Calculations on Sc2SbBi (P6_3/mmc) with DFT-PBEsol yield an atomic volume of 25.5 A^3/atom.
With PET-MAD-S 1.6+D3(BJ) (machine-learned potential), we obtain for CaThI6 (C2/m) an atomic volume of 44.8 A^3/atom.
Calculations on magnesium cyanamide (MgCN2) (R-3m) (-3% uniaxial strain along [11-20]) with MS1 yield an atomic volume of 10.7 A^3/atom.
With PET-MAD-S 1.6 (machine-learned potential), we obtain for TaTiN2 (Pmn21) an atomic volume of 12.4 A^3/atom.